DFT results

With r2SCAN meta-GGA, we obtain for the Li_Cu defect (site 2 of 5) in NiAg2Cu5 [R3m] (doped with 5% lithium) (remark: doubtful) a net spin moment of the cell of 1.889 μB.
With DFT (PBEsol), we obtain for a neutral Cd vacancy (site 2 of 2) in CdZnS2 [Pmm2] (24-atom cell) (remark: doubtful) a net spin moment of the cell of 0.446 μB and a largest spin moment on one atom of 0.067 μB.
With WC, we obtain for the neutral V_Sr defect in Sr2MgPoO6 [C2/m] (30 atoms per supercell) a net spin moment of the cell of 2 μB and a largest spin moment on one atom of 0.277 μB.
With PBEsol+D3, we obtain for the Ga_Zn defect in ZnAl2Te4 [P-42m] (1 of 4 replaced) (remark: doubtful) a net spin moment of the cell of 0.001 μB and a largest spin moment on one atom of 0.000 μB.
Calculations on Sc substituting for Gd in GdTaO4 [P2/c] (1 in 4) with PBEsol+SOC (remark: doubtful) yield a net spin moment of the cell of 20.86 μB, a largest spin moment on one atom of 6.740 μB and a largest orbital moment on one atom, in size of 0.015 μB.
Calculations on the Sb_Te defect in InGaSTe [P-6m2] (1 of 8 replaced) with r2SCAN+D3(BJ) (remark: doubtful: the moment doesn't fit the electron count, so bands are partly filled on this k-mesh) yield a net spin moment of the cell of 0.667 μB and a largest spin moment on one atom of 0.212 μB.
With r2SCAN+D3(BJ), we obtain for a neutral Si vacancy in Mg2SnSiN4 [P2221] (32-atom cell) a net spin moment of the cell of 4 μB and a largest spin moment on one atom of 0.725 μB.
Calculations on Sb substituting for Te in CsAcTe2 [R-3m] (12.5% Sb) with r2SCAN meta-GGA yield a net spin moment of the cell of 1 μB and a largest spin moment on one atom of 0.528 μB.
With SOGGA, we obtain for Ge substituting for As (4-fold site) in Ba3PAs [Cmmm] (1 in 6) (remark: doubtful: the moment doesn't fit the electron count, so bands are partly filled on this k-mesh) a net spin moment of the cell of 0.779 μB and a largest spin moment on one atom of 0.220 μB.
Calculations on the Ag_In defect in CdIn2O4 [I4_1/amd] (1 of 8 replaced) with DFT (PBEsol) yield a net spin moment of the cell of 1.998 μB and a largest spin moment on one atom of 0.678 μB.
Calculations on the neutral V_Tm defect in cubic Laves phase TmAl2 (24 atoms per supercell) with HSE12s yield a net spin moment of the cell of 14.57 μB and a largest spin moment on one atom of 2.060 μB.
Calculations on the Ag_Zr defect in ferroelectric orthorhombic ZrO2 (1 of 8 replaced) with r2SCAN+D3(BJ) yield a net spin moment of the cell of 1 μB and a largest spin moment on one atom of 0.429 μB.
With DFT (PBEsol), we obtain for the neutral V_Cr defect in CrAlF6 [P-31c] (48 atoms per supercell) a net spin moment of the cell of 12 μB and a largest spin moment on one atom of 2.207 μB.
Calculations on the Cr_Fe defect in PdFeCl4 [I-4] (1 of 4 replaced) with DFT-LDA (remark: doubtful: the moment doesn't fit the electron count, so bands are partly filled on this k-mesh) yield a net spin moment of the cell of 14.63 μB and a largest spin moment on one atom of 3.446 μB.
With r2SCAN+D3(BJ)-ATM, we obtain for Au substituting for Ge (6-fold site) in CaGe2O5 [Pbam] (1 in 8) a net spin moment of the cell of 1 μB and a largest spin moment on one atom of 0.367 μB.
Calculations on the In_Sn defect in Cs2SnCl3Br [I4mm] (1 of 5 replaced) with HSE06 hybrid DFT yield a net spin moment of the cell of 1 μB and a largest spin moment on one atom of 0.362 μB.
With HSEsol, we obtain for the La_Pu defect in PuBr3 [Cmcm] (1 of 6 replaced) a net spin moment of the cell of 25 μB and a largest spin moment on one atom of 4.817 μB.
Calculations on the neutral W_Na defect (site 2 of 3) in Na3LiWO5 [P-1] (40 atoms per supercell) with AK13 yield a net spin moment of the cell of 1 μB.
Calculations on Sb substituting for Co in Li2CoSnS4 [Pc] (1 in 4) with vdW-DF2 yield a net spin moment of the cell of 8 μB and a largest spin moment on one atom of 2.218 μB.
With DFT (PBEsol), we obtain for the neutral v_Pd defect (12-fold site) in VPd5As [P4/mmm] (28 atoms per supercell) (remark: doubtful) a net spin moment of the cell of 6.715 μB.
With r2SCAN+rVV10, we obtain for the S_P defect (site 2 of 5) in In6AlP5Sb2 [R3m] (doped with 20% sulfur) (remark: doubtful) a net spin moment of the cell of 0.136 μB and a largest spin moment on one atom of 0.048 μB.
Calculations on Tl substituting for Pb in cotunnite (PbCl2) [Pnma] (1 in 8) with r2SCAN+rVV10 yield a net spin moment of the cell of 1 μB and a largest spin moment on one atom of 0.272 μB.
Calculations on the Mo_Ru defect in RuAl2 [Fddd] (1 of 8 replaced) with r2SCAN+rVV10 (remark: doubtful: the moment doesn't fit the electron count, so bands are partly filled on this k-mesh) yield a net spin moment of the cell of 1.175 μB and a largest spin moment on one atom of 0.545 μB.
With r2SCAN meta-GGA, we obtain for the Se_I defect in Cs2ScTlI6 [R-3] (1 of 18 replaced) a net spin moment of the cell of 1 μB and a largest spin moment on one atom of 0.363 μB.
Calculations on Ag substituting for Ni in Zr2Ir2CoNiAl2 [P-4m2] (1 in 4) with DFT (PBEsol) (remark: doubtful) yield a net spin moment of the cell of 4.705 μB.
Calculations on the N_O defect (2-fold site) in Li2SO4 [Cmcm] (1 of 24 replaced) with r2SCAN meta-GGA yield a net spin moment of the cell of 1 μB and a largest spin moment on one atom of 0.529 μB.
Calculations on the neutral V_Si defect in ZnMnSiO5 [P-1] (32 atoms per supercell) with r2SCAN+rVV10 (remark: not the ground state; doubtful) yield a net spin moment of the cell of 8 μB and a largest spin moment on one atom of 2.320 μB.
Calculations on the neutral V_Rh defect in Fe5Rh [P-3m1] (36 atoms per supercell) with MS0 (remark: doubtful) yield a net spin moment of the cell of 83.27 μB.
Calculations on a neutral In vacancy (site 3 of 3) in YSc2In3N6 [Pmm2] (24-atom cell) with DFT (PBEsol) (remark: doubtful) yield a net spin moment of the cell of 0.191 μB and a largest spin moment on one atom of 0.035 μB.
Calculations on the neutral V_Cl defect in PbFCl-type CaFCl (48 atoms per supercell) with DFT (PBEsol) yield a net spin moment of the cell of 1 μB and a largest spin moment on one atom of 0.024 μB.
With LDA+U, we obtain for Nb substituting for Mo (site 2 of 2) in alpha-NiMoO4 [C2/m] (25% Nb) a net spin moment of the cell of 7 μB and a largest spin moment on one atom of 1.748 μB.
With DFT-LDA, we obtain for the Ta_Se defect (site 2 of 2) in gamma-InSe (1 of 14 replaced) (remark: doubtful: the moment doesn't fit the electron count, so bands are partly filled on this k-mesh) a net spin moment of the cell of 0.600 μB and a largest spin moment on one atom of 0.241 μB.